Simulation summary

Compound; System; Method; Work function Φ [eV]
CuO; (101) film, about 8 Å thick; r2SCAN; 5.5